Relaxed structures from a DFT study of Ni on Si's site at the perfect screw dislocation in Si (Fd-3m)

They can include metastable forms and reference structures, such as a clean host or a free molecule. Learned potentials proposed many of the starting structures, and made any amorphous part.

The defect in the dipole's cell (NiSi575), relaxed in r2SCAN:
576
Lattice="20.3435 -18.8596 1.9249 19.8426 18.8596 -1.9245 0 0 15.3992" pbc="T T T"
Si 28.892 9.81 -0.946
Si 13.273 8.983 -0.693
Si 26.662 9.059 -0.717
Si 13.275 6.623 -0.63
Si 15.497 9.779 -0.552
Si 24.409 13.005 -0.566
Si 17.763 5.879 -0.461
Si 24.443 5.921 -0.524
Si 19.971 9.04 -0.488
Si 22.194 9.842 -0.528
Si 15.489 12.138 -0.513
Si 22.184 12.201 -0.476
Si 19.983 6.683 -0.448
Si 17.71 12.936 -0.437
Si 17.794 3.524 -0.323
Si 17.676 15.291 -0.295
Si 19.894 16.104 -0.28
Si 13.573 -0.452 0.045
Si 15.737 0.367 -0.033
Si 39.042 0.378 0.028
Si 19.846 18.456 -0.033
Si 5.595 0.438 0.083
Si 28.802 0.494 0.292
Si 13.507 -2.811 0.356
Si 5.487 2.783 0.357
Si 34.526 3.465 0.402
Si 26.841 -2.72 0.466
Si 32.31 2.637 0.526
Si 11.321 -3.702 0.643
Si 7.718 3.508 0.604
Si 11.307 -6.022 0.72
Si 7.71 5.884 0.696
Si 29.118 -6.715 0.798
Si 30.02 6.66 0.86
Si 30.023 9.022 0.93
Si 9.055 -6.689 1.049
Si 9.924 6.656 1.04
Si 9.921 9.02 0.955
Si 31.311 -5.914 1.159
Si 27.781 5.962 1.196
Si 12.146 9.789 1.186
Si 25.548 9.844 1.249
Si 12.205 2.681 1.344
Si 27.782 3.627 1.283
Si 14.406 5.854 1.341
Si 25.544 12.21 1.309
Si 31.06 -3.565 1.386
Si 6.759 -2.667 1.382
Si 16.631 6.651 1.437
Si 23.328 6.704 1.411
Si 16.62 9.008 1.39
Si 23.319 9.061 1.379
Si 18.842 9.808 1.435
Si 14.361 12.927 1.396
Si 4.539 -3.491 1.508
Si 25.579 2.779 1.535
Si 14.425 3.494 1.488
Si 21.107 5.902 1.484
Si 18.83 12.164 1.481
Si 21.05 12.967 1.472
Si 33.382 -2.819 1.624
Si 10.286 -0.549 1.601
Si 18.92 2.736 1.635
Si 21.133 3.545 1.615
Si 21.016 15.321 1.614
Si 25.521 0.423 1.842
Si 33.421 -0.471 1.86
Si 16.786 -0.429 1.95
Si 23.354 -0.389 1.911
Si 35.662 0.343 1.94
Si 2.195 0.415 1.913
Si 12.406 0.356 1.879
Si 18.995 0.385 1.899
Si 6.675 -0.341 2.03
Si 19.151 -16.128 2.191
Si 21.364 -15.312 2.207
Si 21.3 -3.54 2.199
Si 16.838 -2.783 2.18
Si 23.522 -2.731 2.237
Si 21.346 -12.955 2.333
Si 19.092 -6.7 2.331
Si 21.312 -5.895 2.336
Si 14.624 -3.589 2.287
Si 35.643 2.692 2.282
Si 4.364 3.578 2.283
Si 16.882 -12.223 2.377
Si 23.565 -12.152 2.403
Si 16.877 -9.863 2.424
Si 23.565 -9.794 2.429
Si 19.099 -9.058 2.377
Si 14.633 -5.944 2.418
Si 28.166 -3.512 2.369
Si 14.659 -13.03 2.472
Si 25.783 -6.634 2.479
Si 10.154 -2.774 2.511
Si 12.415 -9.094 2.628
Si 25.786 -8.988 2.559
Si 12.418 -6.744 2.632
Si 28.015 -5.861 2.648
Si 31.168 3.466 2.573
Si 8.814 2.868 2.65
Si 31.156 5.836 2.71
Si 28.893 0.408 2.841
Si 8.71 0.562 2.929
Si 28.894 9.825 2.908
Si 7.933 -5.869 3.041
Si 11.058 5.854 3.033
Si 32.481 -6.711 3.092
Si 28.958 2.762 3.112
Si 7.945 -3.5 3.157
Ni 30.114 -2.668 3.24
Si 11.062 3.486 3.176
Si 13.279 6.649 3.223
Si 26.671 6.702 3.166
Si 13.268 9.016 3.154
Si 26.666 9.063 3.151
Si 24.445 5.924 3.332
Si 15.497 9.791 3.296
Si 22.191 9.836 3.318
Si 15.484 12.149 3.33
Si 24.405 12.996 3.271
Si 17.757 5.872 3.385
Si 19.978 6.677 3.397
Si 19.968 9.034 3.358
Si 22.182 12.194 3.37
Si 17.706 12.945 3.413
Si 34.662 -3.576 3.47
Si 3.386 -2.72 3.49
Si 15.566 2.703 3.469
Si 17.783 3.515 3.521
Si 24.468 3.568 3.456
Si 36.89 -2.781 3.563
Si 22.255 2.763 3.56
Si 17.672 15.301 3.551
Si 19.889 16.107 3.572
Si 26.805 -0.362 3.702
Si 3.24 -0.379 3.827
Si 36.867 -0.428 3.802
Si 15.608 0.359 3.823
Si 22.306 0.411 3.822
Si 39.077 0.384 3.845
Si 19.828 18.458 3.84
Si 13.383 -0.458 3.926
Si 20.113 -0.403 3.851
Si 5.406 0.436 3.901
Si 32.484 0.358 3.918
Si 22.496 -16.093 4.104
Si 18.021 -15.353 4.149
Si 17.963 -3.569 4.118
Si 20.178 -2.755 4.091
Si 17.977 -5.924 4.249
Si 24.751 -3.496 4.183
Si 13.492 -2.803 4.204
Si 5.475 2.797 4.208
Si 18.005 -12.994 4.281
Si 24.693 -12.926 4.33
Si 20.227 -12.183 4.267
Si 20.224 -9.823 4.303
Si 22.449 -9.017 4.34
Si 15.758 -6.727 4.329
Si 22.449 -6.656 4.282
Si 27.044 -2.683 4.263
Si 30.453 -0.688 4.337
Si 34.519 3.485 4.272
Si 13.541 -12.248 4.444
Si 15.759 -9.085 4.365
Si 24.678 -5.852 4.37
Si 32.294 2.686 4.428
Si 26.917 -12.138 4.497
Si 13.54 -9.893 4.505
Si 26.92 -9.778 4.503
Si 11.259 -3.527 4.458
Si 7.66 3.691 4.488
Si 29.152 -6.634 4.645
Si 11.266 -5.902 4.556
Si 7.674 6.012 4.558
Si 29.147 -9.005 4.74
Si 30.024 6.645 4.699
Si 9.928 9.05 4.796
Si 30.022 9.01 4.771
Si 9.05 -6.671 4.907
Si 31.364 -5.826 4.932
Si 9.924 6.686 4.879
Si 31.376 -3.428 4.998
Si 27.815 5.86 5.036
Si 12.14 9.848 5.026
Si 27.836 3.477 5.133
Si 25.532 9.866 5.094
Si 6.768 -2.698 5.202
Si 12.215 2.65 5.22
Si 14.407 5.841 5.184
Si 16.621 9.007 5.235
Si 23.312 9.064 5.229
Si 25.528 12.221 5.161
Si 14.368 12.938 5.248
Si 4.545 -3.506 5.344
Si 14.433 3.476 5.339
Si 21.099 5.906 5.331
Si 16.63 6.647 5.285
Si 23.319 6.706 5.259
Si 18.845 9.808 5.282
Si 18.834 12.166 5.326
Si 21.056 12.971 5.319
Si 33.605 -2.763 5.422
Si 25.599 2.771 5.377
Si 8.69 0.533 5.45
Si 18.911 2.738 5.479
Si 21.125 3.55 5.459
Si 21.027 15.327 5.459
Si 25.718 0.426 5.648
Si 6.572 -0.373 5.734
Si 23.488 -0.379 5.746
Si 33.696 -0.413 5.739
Si 18.974 0.385 5.721
Si 16.783 -0.432 5.75
Si 2.193 0.413 5.811
Si 35.855 0.388 5.795
Si 12.302 0.324 5.872
Si 19.166 -16.124 6.032
Si 21.378 -15.314 6.05
Si 21.338 -3.53 6.03
Si 16.831 -2.783 6.016
Si 14.619 -3.594 6.129
Si 23.577 -2.723 6.059
Si 35.69 2.721 6.126
Si 4.359 3.573 6.138
Si 21.357 -12.957 6.179
Si 16.885 -12.212 6.23
Si 19.104 -9.049 6.228
Si 19.1 -6.692 6.182
Si 21.324 -5.885 6.184
Si 14.663 -13.016 6.335
Si 23.576 -12.153 6.252
Si 16.881 -9.854 6.275
Si 23.572 -9.795 6.279
Si 25.799 -6.647 6.337
Si 14.633 -5.949 6.257
Si 12.409 -9.092 6.448
Si 25.799 -9.01 6.407
Si 12.409 -6.734 6.432
Si 28.061 -3.489 6.382
Si 8.823 2.758 6.354
Si 28.023 -5.855 6.518
Si 10.161 -2.883 6.504
Si 31.128 3.487 6.466
Si 31.14 5.855 6.571
Si 28.892 9.811 6.75
Si 10.267 -0.577 6.778
Si 30.392 -0.557 6.8
Si 32.47 -6.63 6.938
Si 7.915 -5.865 6.899
Si 11.041 5.856 6.869
Si 7.911 -3.499 7.037
Si 30.293 -2.865 6.978
Si 11.031 3.486 6.994
Si 26.661 6.712 6.961
Si 13.269 9.004 6.977
Si 26.659 9.063 6.97
Si 28.92 2.763 7.104
Si 13.272 6.638 7.052
Si 15.496 9.784 7.142
Si 24.406 13.004 7.133
Si 17.762 5.881 7.236
Si 24.444 5.919 7.169
Si 19.982 6.684 7.25
Si 19.968 9.042 7.21
Si 22.192 9.843 7.17
Si 15.49 12.141 7.177
Si 22.181 12.202 7.224
Si 34.706 -3.571 7.336
Si 3.405 -2.724 7.332
Si 15.582 2.711 7.326
Si 24.463 3.563 7.293
Si 17.711 12.938 7.26
Si 36.916 -2.773 7.432
Si 22.248 2.761 7.396
Si 17.794 3.526 7.374
Si 17.693 15.292 7.406
Si 19.905 16.104 7.423
Si 32.433 0.344 7.625
Si 22.3 0.407 7.619
Si 13.572 -0.452 7.742
Si 3.369 -0.38 7.685
Si 20.091 -0.403 7.672
Si 26.68 -0.37 7.707
Si 36.882 -0.425 7.707
Si 15.737 0.367 7.664
Si 39.069 0.39 7.724
Si 19.852 18.455 7.67
Si 5.594 0.438 7.781
Si 20.182 -2.754 7.919
Si 22.49 -16.093 7.964
Si 18.054 -15.327 7.993
Si 17.962 -3.562 7.954
Si 28.783 0.556 8.046
Si 18.022 -12.976 8.128
Si 20.239 -12.174 8.112
Si 22.445 -6.661 8.133
Si 17.971 -5.919 8.096
Si 24.663 -3.503 8.068
Si 13.506 -2.811 8.053
Si 5.486 2.783 8.056
Si 34.537 3.484 8.108
Si 24.692 -12.93 8.189
Si 20.229 -9.82 8.151
Si 15.756 -9.08 8.215
Si 22.45 -9.017 8.188
Si 15.75 -6.722 8.179
Si 24.667 -5.86 8.219
Si 26.883 -2.696 8.202
Si 32.32 2.665 8.243
Si 13.529 -12.227 8.298
Si 11.319 -3.702 8.341
Si 7.718 3.507 8.302
Si 26.907 -12.128 8.395
Si 13.527 -9.863 8.353
Si 26.911 -9.777 8.382
Si 11.306 -6.022 8.418
Si 7.711 5.881 8.393
Si 29.147 -6.665 8.515
Si 29.144 -9.029 8.599
Si 30.017 6.673 8.56
Si 30.024 9.031 8.628
Si 9.054 -6.689 8.746
Si 9.925 6.652 8.737
Si 9.923 9.015 8.652
Si 31.361 -5.897 8.874
Si 27.765 6.008 8.883
Si 12.158 9.759 8.88
Si 25.548 9.842 8.945
Si 31.366 -3.534 9.009
Si 12.205 2.681 9.04
Si 27.754 3.692 8.966
Si 14.403 5.862 9.03
Si 25.543 12.208 9.006
Si 6.754 -2.669 9.084
Si 16.628 6.653 9.135
Si 23.328 6.702 9.106
Si 16.616 9.011 9.088
Si 23.318 9.061 9.076
Si 18.839 9.809 9.135
Si 14.373 12.913 9.099
Si 4.532 -3.492 9.21
Si 25.57 2.794 9.232
Si 14.423 3.499 9.181
Si 21.107 5.901 9.18
Si 18.823 12.166 9.184
Si 21.044 12.966 9.175
Si 33.587 -2.796 9.269
Si 10.286 -0.55 9.3
Si 18.92 2.736 9.331
Si 21.134 3.544 9.309
Si 21.006 15.319 9.327
Si 25.502 0.435 9.534
Si 33.497 -0.452 9.558
Si 16.787 -0.428 9.646
Si 23.338 -0.381 9.607
Si 2.199 0.413 9.616
Si 12.406 0.356 9.576
Si 18.995 0.385 9.593
Si 35.714 0.365 9.638
Si 6.671 -0.343 9.73
Si 19.163 -16.118 9.89
Si 21.374 -15.305 9.905
Si 21.283 -3.54 9.888
Si 16.843 -2.782 9.87
Si 23.491 -2.724 9.923
Si 21.351 -12.95 10.032
Si 19.091 -6.698 10.028
Si 21.309 -5.893 10.032
Si 14.628 -3.587 9.98
Si 35.663 2.709 9.982
Si 4.362 3.57 9.983
Si 16.888 -12.214 10.077
Si 23.569 -12.149 10.102
Si 16.879 -9.857 10.123
Si 23.567 -9.791 10.13
Si 19.101 -9.054 10.075
Si 14.634 -5.942 10.115
Si 14.666 -13.016 10.174
Si 25.79 -6.629 10.192
Si 28.043 -3.494 10.248
Si 10.154 -2.774 10.21
Si 12.416 -9.088 10.326
Si 25.786 -8.984 10.262
Si 12.419 -6.74 10.33
Si 8.812 2.864 10.349
Si 31.158 3.489 10.28
Si 28.025 -5.862 10.376
Si 31.155 5.852 10.41
Si 28.795 0.573 10.544
Si 8.708 0.558 10.629
Si 28.894 9.828 10.608
Si 7.933 -5.87 10.739
Si 11.058 5.846 10.73
Si 32.507 -6.754 10.793
Si 28.909 2.877 10.808
Si 7.944 -3.5 10.856
Si 30.239 -2.771 10.932
Si 11.061 3.48 10.874
Si 13.281 6.636 10.923
Si 26.664 6.715 10.87
Si 13.271 8.998 10.859
Si 26.663 9.072 10.854
Si 24.441 5.93 11.032
Si 15.495 9.785 11.003
Si 22.191 9.834 11.017
Si 15.478 12.143 11.044
Si 24.406 12.99 10.973
Si 17.756 5.872 11.083
Si 19.978 6.676 11.096
Si 19.967 9.033 11.057
Si 22.181 12.192 11.07
Si 17.699 12.942 11.122
Si 34.705 -3.593 11.183
Si 3.379 -2.725 11.198
Si 15.564 2.707 11.166
Si 17.784 3.515 11.219
Si 24.46 3.576 11.156
Si 36.915 -2.786 11.275
Si 22.249 2.767 11.26
Si 17.645 15.296 11.283
Si 19.87 16.103 11.292
Si 26.758 -0.337 11.411
Si 3.236 -0.384 11.532
Si 20.105 -0.401 11.55
Si 36.879 -0.433 11.51
Si 15.609 0.361 11.521
Si 22.295 0.417 11.523
Si 13.384 -0.457 11.624
Si 5.403 0.43 11.604
Si 32.499 0.358 11.588
Si 39.083 0.383 11.551
Si 19.82 18.453 11.55
Si 22.496 -16.097 11.804
Si 18.037 -15.342 11.848
Si 17.953 -3.567 11.814
Si 20.164 -2.753 11.785
Si 30.379 -0.553 11.848
Si 17.974 -5.922 11.947
Si 24.626 -3.493 11.908
Si 13.497 -2.802 11.901
Si 5.47 2.789 11.909
Si 18.011 -12.986 11.981
Si 24.687 -12.936 12.029
Si 20.23 -12.18 11.966
Si 20.221 -9.823 12.002
Si 22.443 -9.02 12.039
Si 15.757 -6.725 12.028
Si 22.435 -6.662 11.982
Si 26.838 -2.67 12.011
Si 34.523 3.489 11.966
Si 13.543 -12.238 12.144
Si 15.76 -9.081 12.064
Si 24.655 -5.855 12.07
Si 32.301 2.682 12.111
Si 26.909 -12.155 12.196
Si 13.541 -9.886 12.205
Si 26.908 -9.801 12.203
Si 11.262 -3.526 12.156
Si 7.656 3.679 12.189
Si 11.267 -5.901 12.255
Si 7.667 5.997 12.259
Si 29.135 -9.05 12.446
Si 29.138 -6.693 12.364
Si 30.022 6.652 12.401
Si 9.924 9.013 12.501
Si 30.021 9.015 12.473
Si 9.051 -6.668 12.606
Si 9.92 6.658 12.581
Si 31.388 -6.028 12.695
Si 27.807 5.882 12.749
Si 31.393 -3.713 12.793
Si 12.145 9.777 12.759
Si 25.534 9.862 12.802
Si 6.769 -2.7 12.903
Si 12.215 2.649 12.921
Si 27.817 3.508 12.853
Si 14.407 5.839 12.89
Si 16.621 9.003 12.939
Si 23.312 9.063 12.93
Si 25.53 12.219 12.864
Si 4.546 -3.51 13.047
Si 14.434 3.474 13.041
Si 21.099 5.906 13.033
Si 16.631 6.643 12.987
Si 23.318 6.706 12.962
Si 18.845 9.805 12.984
Si 18.834 12.163 13.03
Si 14.349 12.919 12.967
Si 21.056 12.969 13.02
Si 33.569 -2.817 13.107
Si 25.584 2.785 13.084
Si 8.69 0.529 13.151
Si 18.911 2.738 13.18
Si 21.124 3.551 13.162
Si 21.027 15.325 13.164
Si 33.656 -0.458 13.42
Si 6.572 -0.375 13.435
Si 18.973 0.386 13.424
Si 25.691 0.441 13.361
Si 16.782 -0.43 13.451
Si 23.465 -0.374 13.452
Si 2.187 0.407 13.517
Si 35.821 0.357 13.49
Si 12.304 0.323 13.572
Si 19.167 -16.127 13.734
Si 21.284 -3.532 13.743
Si 16.831 -2.782 13.718
Si 21.378 -15.318 13.751
Si 14.62 -3.592 13.83
Si 23.497 -2.719 13.78
Si 35.675 2.699 13.82
Si 4.353 3.565 13.84
Si 21.353 -12.962 13.88
Si 16.885 -12.212 13.93
Si 19.1 -9.051 13.928
Si 19.091 -6.695 13.882
Si 21.31 -5.888 13.884
Si 14.664 -13.014 14.033
Si 23.571 -12.161 13.952
Si 16.879 -9.855 13.976
Si 23.562 -9.805 13.977
Si 25.777 -6.665 14.03
Si 14.634 -5.947 13.958
Si 27.981 -3.51 14.03
Si 12.409 -9.089 14.149
Si 25.787 -9.026 14.104
Si 12.41 -6.731 14.133
Si 8.822 2.754 14.057
Si 27.996 -5.878 14.21
Si 10.165 -2.884 14.203
Si 31.127 3.476 14.152
Si 31.138 5.846 14.266
Si 30.362 -0.615 14.362
Si 10.269 -0.578 14.478
Si 7.917 -5.865 14.599
Si 30.211 -2.924 14.626
Si 11.042 5.848 14.576
Si 32.476 -6.728 14.688
Si 7.915 -3.5 14.736
Si 11.031 3.48 14.698
Si 26.665 6.704 14.684
Si 28.927 2.731 14.792
Si 3.405 -2.725 15.033
Si 15.582 2.71 15.029
Si 24.46 3.566 15.005
Si 34.592 -3.592 15.08
Si 22.246 2.764 15.103
Si 36.837 -2.789 15.161
Si 32.382 0.308 15.289
Si 22.297 0.41 15.331
Si 3.369 -0.38 15.387
Si 20.088 -0.403 15.379
Si 26.673 -0.383 15.4
Si 36.845 -0.438 15.413
Si 20.167 -2.753 15.64
Si 22.484 -16.099 15.667
Si 18.041 -15.342 15.692
Si 17.951 -3.563 15.666
Si 18.014 -12.988 15.828
Si 20.231 -12.183 15.812
Si 22.43 -6.671 15.83
Si 17.968 -5.92 15.799
Si 24.626 -3.52 15.752
Si 24.684 -12.94 15.889
Si 20.222 -9.828 15.851
Si 15.753 -9.082 15.916
Si 22.442 -9.026 15.887
Si 15.748 -6.724 15.881
Si 24.65 -5.873 15.912
Si 13.527 -12.232 15.997
Si 26.898 -12.144 16.094
Si 13.525 -9.867 16.053
Si 26.896 -9.798 16.078
Si 29.129 -9.066 16.294
